First-principles data

Task: estimate the HSE06 with spin-orbit coupling where it matters result for LiSi5S in P-3m1.
Answer: CBM effective mass 0.34 m₀

Task: estimate the r2SCAN+rVV10 result for PbAlI5 in I-4.
Answer: CBM effective mass 0.24 m₀

Q: What does r²SCAN give for NaCrSnS4 in Pm?
A: The CBM effective mass is 0.65 m₀.

Q: What does r2SCAN+rVV10 give for AsTeBr in C2/m?
A: The CBM effective mass is 0.28 m₀.

Task: estimate the r2SCAN+rVV10 result for InGaHfS5 in P-3m1.
Answer: CBM effective mass 0.33 m₀

Q: What does r2SCAN+rVV10 give for Ge3As2Te6 in R-3m?
A: The CBM effective mass is 0.12 m₀.

Task: estimate the r2SCAN+rVV10 result for CsHgScI6 in I-4.
Answer: CBM effective mass 0.49 m₀

Q: What does r2SCAN+rVV10 give for MnSbTe2Br in P3m1?
A: The CBM effective mass is 0.35 m₀.

Q: What does r2SCAN+rVV10 give for Ga2OSe2 in Cm?
A: The CBM effective mass is 0.18 m₀.

Task: estimate the r2SCAN+rVV10 result for α-Cd3TeO6.
Answer: CBM effective mass 0.22 m₀

Q: What does r²SCAN give for SnS in Pnma?
A: The CBM effective mass is 0.22 m₀.
As measured, it has an electron mass of 0.45 m_e (density-of-states, approximate).

Q: What does r²SCAN give for LuBr3 in R-3?
A: The CBM effective mass is 1.42 m₀.

Task: estimate the r²SCAN result for Sr2YSbO6 in R-3.
Answer: CBM effective mass 0.44 m₀

Q: What does r²SCAN give for Si3P2 in C2/m?
A: The CBM effective mass is 0.31 m₀.

Task: estimate the r2SCAN+rVV10 result for KCu2TaSe4 in Ama2.
Answer: CBM effective mass 1.61 m₀

Task: estimate the r²SCAN result for Li5Al3Si2P2 in I-4m2.
Answer: CBM effective mass 0.31 m₀

Q: What does r²SCAN give for Mg2Al2Se5 in P-3m1?
A: The CBM effective mass is 0.23 m₀.

Task: estimate the r²SCAN result for Al2O3 in Cmc21.
Answer: CBM effective mass 0.46 m₀

Q: What does r²SCAN give for AgHgPS4 in Pc?
A: The CBM effective mass is 0.34 m₀.

Task: estimate the r²SCAN result for CaCdS2 in R-3m.
Answer: CBM effective mass 0.25 m₀

Q: What does PBE+D3 give for SbBr2Cl in Cc?
A: The CBM effective mass is 0.74 m₀.

Q: What does r2SCAN+rVV10 give for Ag2WS4 in I-42m?
A: The CBM effective mass is 1.99 m₀.

Q: What does r2SCAN+rVV10 give for ScMoCrGa in P42/mmc?
A: The CBM effective mass is 1.03 m₀.

Q: What does r2SCAN+rVV10 give for NaZn2GaTe4 in I-42m?
A: The CBM effective mass is 0.15 m₀.

Task: estimate the r2SCAN+rVV10 result for LiSr2AgAs2 in P-6m2.
Answer: CBM effective mass 0.09 m₀

Task: estimate the r²SCAN result for Tl2PbZrS4 in C2/c.
Answer: CBM effective mass 0.37 m₀

Task: estimate the r²SCAN result for LiPbAs in P6_3mc.
Answer: CBM effective mass 0.33 m₀

Q: What does r2SCAN+D4 give for AlSiCN in P3m1?
A: The CBM effective mass is 0.46 m₀.

Task: estimate the HSE06 with spin-orbit coupling where it matters result for AcGaO3 in Pm-3m (carriers: electrons).
Answer: CBM effective mass 0.28 m₀

Task: estimate the r²SCAN result for MgIn2S4 in I-4.
Answer: CBM effective mass 0.28 m₀

Task: estimate the PBE result for BaHfN2 in P4/nmm.
Answer: CBM effective mass 0.31 m₀

Q: What does r2SCAN+rVV10 give for CuZnSn3P5 in C2?
A: The CBM effective mass is 0.08 m₀.